According to RPBE on r2SCAN geometries, rhodium on the tungsten site in ditungsten carbide [P-31m] (chemical-potential range limited by precipitation of the pure elements or by vacancies forming spontaneously, without other compounds as competing phases) (remark: not checked against measurements) has a solution energy (W-rich, Rh from bulk Rh) of 0.57 eV and a solution energy (C-rich, Rh from bulk Rh) of 0.52 eV.
According to r2SCAN meta-GGA, interfacial C at coincident Cu(111)/Mo(110) (one solute per 1.11 nm² of interface, lattice-matched at 10:8 surface cells with a 5.3° twist, mismatch strain of 0.3% and -1.7% taken up by Mo) (remark: not checked against measurements; an idealized interface, with no sites tried inside the Mo; the conductor would break within itself first) has a free-surface segregation energy from an interstitial site in bulk Cu (negative if bound) (solute on the Cu fracture surface) of -0.32 eV.
According to r2SCAN on HSE06 geometries, F on O's site next to Ge on Al's site in α-Al2O3 [R-3c] (charge -1, spin 1/2, about C1 symmetry, nucleus: Ge with 2 O at 1.94 to 1.95 Å, part of the defect and with the most spin) (remark: this charge is never the stable one; the isotropic part lacks core polarization) has an isotropic ⁷³Ge hyperfine coupling a of -4.97 MHz and an axial ⁷³Ge hyperfine coupling b (A∥ = a + 2b) of -46.0 MHz.
According to RPBE on r2SCAN geometries, iridium on the niobium site in niobium trialuminide [I4/mmm] (chemical-potential range limited by precipitation of the pure elements or by vacancies forming spontaneously, without other compounds as competing phases) (remark: not checked against measurements) has a solution energy (Nb-rich, Ir from bulk Ir) of 0.45 eV and a solution energy (Al-rich, Ir from bulk Ir) of -1.22 eV.
According to r2SCAN ΔSCF, F on O's site next to a vacancy of Hf in HfSiO4 [I41/amd] (charge -1, atom: F with 1 Si at 1.62 Å and 1 Hf at 2.43 Å, part of the defect) (remark: such values missed their lab check, which had only other elements) has a core-level F 1s binding-energy shift (relative to F on O's site at charge +1) of -1.79 eV, an initial-state part of the F 1s shift (relative to F on O's site at charge +1) of -1.89 eV and a final-state (screening) part of the F 1s shift (relative to F on O's site at charge +1) of 0.10 eV.
According to HSE06 hybrid DFT, aluminum on the titanium site in cubic strontium titanate (remark: not checked against measurements) has a highest stable charge of 1 e and a lowest stable charge of -1 e.
According to r2SCAN ΔSCF, an O atom (neighbours In at 2.17 Å (which has 5 O), In at 2.19 Å (5 O), In at 2.26 Å (4 O), In at 2.32 Å (5 O); 2.41 Å from the defect) at an O vacancy (charge 0; the missing O was bonded to 3 In; nearest metals In at 1.6 Å, In at 1.8 Å, In at 2.3 Å, Ga at 3.6 Å and In at 3.8 Å) in amorphous InGaO_x (In/Ga = 3/1) (remark: not checked against measurements; a learned potential made the glass) has a core-level O 1s binding-energy shift (relative to its element's mean in the defect-free film) of 0.18 eV.
At the HSE06 hybrid DFT level, polar orthorhombic (Pca21) Hf0.5Zr0.5O2 with Al on 6.25% of the cation sites and F on 3.12% of the anion sites (stress-free, one quasi-random Hf15Zr15Al2O62F2 cell) (remark: not checked against measurements) shows a Hill bulk modulus of 191 GPa and a Hill shear modulus of 100 GPa.
According to r2SCAN ΔSCF, Mg on Si's site next to O on C's site in 4H-SiC [P63mc] (4H polytype, charge 0, on the Si site with 4 C at 1.88 to 1.89 Å and the C site with 4 Si at 1.88 to 1.90 Å, atom: O with 3 Si at 1.91 to 1.92 Å and 1 Mg at 2.12 Å, part of the defect) (remark: such values missed their lab check) has a core-level O 1s binding-energy shift (relative to O on C's site at charge +2) of -0.79 eV, an initial-state part of the O 1s shift (relative to O on C's site at charge +2) of -1.19 eV and a final-state (screening) part of the O 1s shift (relative to O on C's site at charge +2) of 0.40 eV.
At the ωB97M-V//r2SCAN+rVV10 level, AlEt3 adsorbed on hydroxylated wurtzite ZnO(0001), with 5.6 bridging OH per nm² (not dissociated, surface concentration 0.92E14 cm-2) (remark: not checked against measurements; the slab has an unscreened polarization field; counts from the monomer, though the vapour can be largely dimers; at best metastable, as a reacted form is lower in r2SCAN+rVV10; a bond of the surface opens) shows an adsorption energy (negative if bound) of -2.65 eV.
According to B3LYP-D4/C-PCM with 12 explicit outer waters, Fe(C6H5O7)(OH)(H2O)2²⁻ (aq) (octahedral, quintet, ligand bound by 1 alcohol OH and 2 carboxyl O, protonated at coordinated alcohol O; ligand, in any protonation state: citrate) has a mean bond length from Fe to the ligand's carboxyl O of 2.149 Å, a mean bond length from Fe to the ligand's alcohol OH of 2.239 Å, a mean bond length from Fe to hydroxide of 1.995 Å, a mean bond length from Fe to water of 2.220 Å, a number of hydrogen bonds donated to the outer waters of 5 and a number of hydrogen bonds accepted from the outer waters of 13.
At the r2SCAN meta-GGA level, a Zn atom (bonded to 3 O; 3.52 Å from the defect) at an O vacancy holding two H (charge +2; as one H on metal and a hydroxyl; the missing O was bonded to 4 Zn; nearest metals Zn at 1.9 Å, Zn at 1.9 Å, Zn at 2.3 Å, Zn at 2.9 Å and Zn at 3.1 Å) in amorphous Ga-Zn oxide (Ga:Zn = 1:5) (remark: not checked against measurements; a learned potential made the glass; without the cell's charged background, about 0.2 eV higher per unit of positive charge; with the core hole its sign may differ) shows an initial-state Zn 1s binding-energy shift (relative to its element's mean in the defect-free film) of 0.75 eV and an initial-state Zn 1s binding-energy shift (relative to the same atom without the defect) of -0.05 eV.
According to RPBE ΔSCF on r2SCAN+rVV10 geometries, a surface Co atom (bonded to 9 Co, and to Cl of the adsorbate; 0.1 Å above the adsorbate-free surface's top heavy atom; one of 8 alike) beside the adsorbed product of the step TaCl5 → TaCl4* + Cl* on bare Co(0001) (coverage 1.19 per nm²) (remark: its lab check passed, but had no case like this; the product may have lower forms; about the mean of a spin-split line) has a core-level Co 2p3/2 binding-energy shift (relative to the substrate's own line) of -0.22 eV.
According to TASK, a regular C-C bond with added 2 H near the interface of SiO2 on the polar faces of 4H-SiC (model 4) (4H-SiC(0001) Si-face/SiO2, interface no. 1, 1.1 Å on the semiconductor side) (remark: one site in one model; a metastable level in HSE06; the same calculation in HSE06 missed its lab check) has a transition level above valence band of 4H-SiC (-1/-2) of 2.21 eV.
At the ωB97X-D3(BJ) level, the transition state of the gas-phase protolysis SnCl4 + (CH3)3CNH2 → Sn((CH3)3CNH)Cl3 + HCl (singlet path) shows a magnitude of the imaginary frequency of 448 cm-1 and a total Hirshfeld charge on the first reactant's atoms of -0.19 e.
According to RPBE-D3//r2SCAN+rVV10, SiH2(NEt2)2 adsorbed on Si(100)-(2×1), with one NH2 and one H on each dimer, and every NH2 on the same side of the row (not dissociated, surface concentration 0.42E14 cm-2) (remark: not checked against measurements) has an adsorption energy (negative if bound) of -0.62 eV.
At the r2SCAN on r2SCAN+rVV10 geometries level, Mo-site-doped 2H-MoTe2 (P63/mmc) with an atomic ratio Tc/(Mo + Tc) of 4.17% (5.4×10²⁰ cm⁻³) (bulk van der Waals crystal, ordered neutral dopants, lattice fixed at undoped-host r2SCAN+rVV10 values, mm2 (C2v) site, without spin-orbit coupling) (remark: not checked against measurements; another form is close in energy, and other methods may prefer it) shows a dopant scattering potential for electrons (rms matrix element times cell volume, between states 0.59 Å⁻¹ apart and 0.02 eV from the band edge) of 53 eV Å³.
At the r2SCAN meta-GGA level, an O atom (bonded to 1 In and 3 Zn; 2.93 Å from the defect) at an O vacancy holding one H (charge +1; as H on metal; the missing O was bonded to 2 In and 1 Zn; nearest metals Zn at 1.8 Å, In at 2.0 Å, In at 2.3 Å, In at 3.2 Å and Zn at 3.5 Å) in amorphous InZnO_x (In/Zn = 1/2) (remark: such values missed their lab check; a learned potential made the glass; the sign means little, as η is near 1) shows a quadrupole coupling C_Q of ¹⁷O of 2.29 MHz and a field-gradient asymmetry η of 0.98.
According to ωB97M-V/SMD//B3LYP-D4 with 12 explicit outer waters, the aqueous deprotonation with ligand loss [Co(C4H4O6)(H2O)4]⁺ → [Co(C4H3O6)(H2O)3] + H2O + H⁺ (ligand, in any protonation state: L-tartrate) (remark: this method missed its lab check; the method's mean absolute error on like measurements is 1.6 log units) has a pKa at 25 °C of 2.2 and a standard Gibbs energy of reaction at 25 °C of 12.6 kJ/mol.
According to HSE06-D3(BJ)//r2SCAN+rVV10, the reaction O-SiMe3* + Zr(NMe2)4 → O-Zr(NMe2)3* + SiMe3(NMe2) (inhibitor's displacement; following O-H* + SiMe3(NMe2) → O-SiMe3* + HNMe2; the grafted Si is bonded to one O of the surface) on α-cristobalite SiO2(101) surface with a single-silanol density of 4.9 nm⁻² (1.63 nm² supercell) (remark: not checked against measurements; a barrierless path may exist; includes a rearrangement after desorption; the saddle may be that of another motion) has an overall barrier (largest rise from any state to a later one, desorption included) of 2.02 eV.
According to r2SCAN with a full core hole, an O atom (neighbours In at 2.07 Å (which has 4 O), In at 2.15 Å (6 O), In at 2.24 Å (6 O), In at 2.30 Å (6 O)) in amorphous InZnO_x (In/Zn = 2/1) (undefected host, quenched structure no. 3, broadening width 1 eV, energies corrected to reproduce the experimental peak in ZnO) (remark: such values missed their lab check; a learned potential made the glass) has an onset of the O K-edge absorption (where the cross-section reaches 0.25 Mb) of 531.34 eV, a centroid of the O K-edge absorption (over 528 to 548 eV) of 538.29 eV, a peak energy of the O K-edge absorption (1st of 3 peaks) of 533.9 eV, a peak energy of the O K-edge absorption (2nd of 3 peaks) of 538.8 eV and a peak energy of the O K-edge absorption (3rd of 3 peaks) of 540.8 eV.
At the r2SCAN meta-GGA level, an In atom (bonded to 5 O; 3.75 Å from the defect) at interstitial H (charge -1; as H on metal; nearest metals Zn at 1.7 Å, In at 1.9 Å, Zn at 2.6 Å, In at 3.2 Å and In at 3.3 Å) in amorphous In-Ga-Zn oxide (In:Ga:Zn = 5:1:3) (remark: not checked against measurements; a learned potential made the glass; usually not the lowest form at this charge; includes a lasting rearrangement of the glass; without the cell's charged background, about 0.2 eV higher per unit of positive charge; with the core hole its sign may differ) shows an initial-state In 1s binding-energy shift (relative to its element's mean in the defect-free film) of 0.11 eV and an initial-state In 1s binding-energy shift (relative to the same atom without the defect) of 0.05 eV.
According to r2SCAN meta-GGA, nickel segregated at the Cu(111)∥N-terminated wz-AlN(000-1) coincidence interface (most open Cu site, solute density 1/0.72 nm⁻², coincidence cell 13:9, twist 13.9°, ε(AlN) = -2.2%, -2.2%) (remark: not checked against measurements; an idealized interface, with no sites tried inside the AlN; the cell's two interfaces act on each other across the thin layer) has a segregation energy from a substitutional site in bulk Cu (negative if bound) of 0.30 eV.
According to r2SCAN+rVV10, the reaction N-SiH2(NEt2)* + NH2 → N-SiH2(NH2)* + NEt2 (ligand's substitution by a radical; following N-H* + SiH2(NEt2)2 → N-SiH2(NEt2)* + HNEt2; the grafted Si is bonded to one NH of the surface) on β-Si3N4(0001) surface with 6.0 NH2/nm² and 6.0 NH/nm² (1.50 nm² supercell) has a zero-point correction to the activation barrier (from the start of the path) of 0.04 eV, a zero-point correction to the transition-state energy (relative to the separated reactants) of 0.12 eV and a zero-point correction to the reaction energy (from the separated reactants to the separated products) of 0.06 eV.
At the rev-vdW-DF2 level, Al-terminated D0₂₃-ZrAl3(110) with adsorbed Al(CH3CH(CH2)CH3)F2 (remark: this method missed its lab check on binding energies) shows a harmonic free energy of adsorption at 10 Pa (200 °C) of -0.77 eV, a harmonic free energy of adsorption at 10 Pa (300 °C) of -0.49 eV and a harmonic free energy of adsorption at 10 Pa (400 °C) of -0.21 eV.
At the r2SCAN meta-GGA level, manganese diffusing interstitially in zirconium silicate [I41/amd] (path: the lowest for long-range travel along one line, charge 0) (remark: the supercell may bias an open shell's anisotropy; an unconfirmed saddle; not checked against measurements) shows a slope of the migration barrier with tensile biaxial strain in the (001) plane of 18 meV/%, a slope of the migration barrier with tensile strain under uniaxial stress along [100] (minimum over orientations) of 6 meV/% and a slope of the migration barrier with tensile strain under uniaxial stress along [100] (maximum over orientations) of 10 meV/%.
At the HISS level, an O vacancy near the interface of amorphous SiO2 on amorphous InGaZnO4 (0.1 Å into the amorphous SiO2 from interface 2) (remark: one site in one model; shallow levels aren't counted; a nearby site is lower; a lower state of another sort isn't counted) shows a stable charge with the Fermi level at the VBM of amorphous InGaZnO4 of 2 e and a stable charge with the Fermi level at the CBM of amorphous InGaZnO4 of 0.00 e.
According to HSE06 hybrid DFT, an N vacancy near the interface of Si3N4 on GaN(1-100) (6.3 Å into the GaN from interface 2, at a site bonded to 4 Ga) (remark: one site in one model; this method missed its lab check) has a transition level above valence band of GaN (+1/0) of 3.02 eV, a transition level below conduction band of GaN (+1/0) of 0.20 eV, a transition level above valence band of amorphous Si3N4 (+1/0) of 2.06 eV, a transition level below conduction band of amorphous Si3N4 (+1/0) of 2.39 eV, a transition level above valence band of GaN (0/-1) of 3.11 eV and a transition level below conduction band of GaN (0/-1) of 0.10 eV.
At the rev-vdW-DF2 level, the band of the rock of PH2 bonded to Ge (one mode per cell) at the reacting site after the step PH3(g) → PH2* + H* (at the two atoms of one dimer (bare Ge and bare Ge)) on germanium (001) (clean, 2x1 reconstruction) (2.6 nm² surface cell) (remark: not checked against measurements; the product may have lower forms) shows an infrared intensity (per cell, field normal to the surface) of 1.5 km/mol.
According to r2SCAN meta-GGA, nickel diffusing interstitially in cubic calcium fluoride (path: the lowest for long-range travel, charge 0) (remark: a doubtful electronic state; it may have changed its form; not checked against measurements) has a migration barrier at -2% biaxial strain in the (001) plane in the most favourable orientation of 0.403 eV and a migration barrier at +2% biaxial strain in the (001) plane in the most favourable orientation of 0.659 eV.
According to HSE06 hybrid DFT, platinum on the boron site in zincblende boron arsenide (remark: unreliable, as a larger cell changes the relaxation energy greatly) has a relaxation energy (hole capture at charge -1) of 0.14 eV and a mean phonon energy (hole capture at charge -1) of 47 meV.
According to RPBE//r2SCAN+rVV10, the ligand transfer F* + SiCl4 → Cl* + SiFCl3, which hands Cl to a top Mg atom (originally bonded to 5 F) on (110) facet of MgF2 (1.58 nm² supercell) (remark: not checked against measurements) has an adsorption energy before reaction (negative if bound) of 0.23 eV and a reaction energy (from the separated reactants to the adsorbed products, before desorption) of 0.88 eV.